DFT results

the reaction AlCl* + H* → Al* + HCl* on Al/Ru-terminated RuAl(110) / r2SCAN+rVV10//rev-vdW-DF2 (remark: the same calculation in rev-vdW-DF2 missed its lab check; the path's real top is probably higher; only an estimate, as no saddle converged; the slab's lower magnetic state isn't used) / E_act vs. separately adsorbed reactants 2.64 eV
the reaction Me-amd* + H2O2* → HMe-amd* + OOH* on Co(0001), HMe-amd: N,N'-dimethylacetamidine, Me-amd: N,N'-dimethylacetamidinate / rev-vdW-DF2 (remark: this method missed its lab check; a reactant or product has no intact minimum) / E_act vs. separately adsorbed reactants 0.08 eV
reaction Mo((CH3)3CN)2(N(CH3)2)2* + H* → Mo((CH3)3CN)2(N(CH3)2)* + HN(CH3)2* on Si-terminated Mo3Si(110) / RPBE//rev-vdW-DF2 (remark: a lower path, on which other bonds change too, may exist) / E_act vs. separately adsorbed reactants 0.80 eV
reaction Ir(acac)(CO)2* + O* → Ir(acac)(CO)* + CO2* on Ir(100), acac: acetylacetonate / rev-vdW-DF2 (remark: this method missed its lab check; only an estimate, as no saddle converged) / E_act vs. separately adsorbed reactants 1.15 eV
adsorbed WBr5 reacting with adsorbed Si to give adsorbed WBr4 plus adsorbed SiBr on the Si-terminated (112) surface of tetragonal WSi2 precovered with 14.5 Si per nm², supercell area of 1.24 nm² / RPBE//rev-vdW-DF2 (remark: it may split as it lands; the surface itself rearranges; the search may have missed a lower arrangement of the layer; only an estimate, as no saddle converged) / E_act vs. separately adsorbed reactants 1.38 eV
step Zr(CH3)Br3* + H* -> ZrBr3* + CH4* over Al-terminated D0₂₃ ZrAl3(110) / r2SCAN+rVV10//rev-vdW-DF2 (remark: the same calculation in rev-vdW-DF2 missed its lab check) / E_act vs. separately adsorbed reactants 1.04 eV
Ti(CH3)Cl3* + SiH3* → Ti(CH3)Cl2* + SiH3Cl* on the Si/Ti-terminated C54-TiSi2(131) surface, Miller indices referred to axes a < b < c / r2SCAN+rVV10//rev-vdW-DF2 (remark: the same calculation in rev-vdW-DF2 missed its lab check; the barrier may be too low, as DFT didn't follow the whole path) / E_act vs. separately adsorbed reactants 1.62 eV
AlCl3* + CuCl* → AlCl4* + Cu* over Al/Cu-terminated η2-CuAl(001), axes labelled so that b < c < a / optB88-vdW//rev-vdW-DF2 (remark: the same calculation in rev-vdW-DF2 missed its lab check; only an estimate, as no saddle converged; further bonds break past the saddle) / E_act vs. separately adsorbed reactants 0.57 eV
the reaction Ru(CH2CHCH2)2(cod)* + O* → Ru(CH2CHCH2)(cod)* + CH2CHCH2O* on Ru(0001) precovered with 7.5 O per nm², 1.59 nm² cell, cod: 1,5-cyclooctadiene / rev-vdW-DF2 (remark: this method missed its lab check on clean surfaces' barriers; the barrier may be too high, as the path starts above the reactants' lowest state; only an estimate, as no saddle converged) / E_act vs. separately adsorbed reactants 1.69 eV
the reaction Ni(CH3CH(CH2)CH3)Cl* + H* → NiCl* + CH3CH(CH3)CH3* on Al-terminated Ni2Al3(10-11) / rev-vdW-DF2 (remark: this method missed its lab check; the path may rise further; only an estimate, as no saddle converged) / E_act vs. separately adsorbed reactants 1.01 eV
HfSi(210) surface step from Si3H8* + Cl* to SiH3SiH2SiH2* + HCl* (reaction on the Si-terminated slab, bulk cell b < c < a) / r2SCAN+rVV10//rev-vdW-DF2 (remark: the same calculation in rev-vdW-DF2 missed its lab check; an adsorbate has partly split; a reactant or product has no intact minimum) / E_act vs. separately adsorbed reactants 2.09 eV
c-[C(CHCH)CH(O)CHCHCH]* + O* → c-[C(CHC)CH(O)CHCHCH]* + OH* on Rh(100) / rev-vdW-DF2 (remark: this method missed its lab check) / E_act vs. separately adsorbed reactants 0.81 eV
surface step NiCl2* + H* ⟶ NiCl* + HCl* on NiAl(100) terminated by Al / r2SCAN+rVV10//rev-vdW-DF2 (remark: the same calculation in rev-vdW-DF2 missed its lab check; freeing the products takes more than this barrier; only an estimate, as no saddle converged; a reactant or product has no intact minimum) / E_act vs. separately adsorbed reactants 2.35 eV
reaction CuI* + H* → Cu* + HI* on Al/Cu-terminated θ-CuAl2(101) / RPBE//rev-vdW-DF2 (remark: only an estimate, as no saddle converged) / E_act vs. separately adsorbed reactants 1.59 eV
reaction W(C6H6)2* + O* → W(C6H6)* + cyclo[CH(O)CHCHCHCHCH]* on W(110) / RPBE//rev-vdW-DF2 (remark: only an estimate, as no saddle converged) / E_act vs. separately adsorbed reactants 2.07 eV
reaction Hf(N(CH3)2)CpN* + H* → HfCpN* + HN(CH3)2* on Hf/N-terminated HfN(100) / RPBE//rev-vdW-DF2 (remark: the saddle is only one stage's, and another may be higher; DFT didn't follow the whole path) / E_act vs. separately adsorbed reactants 1.71 eV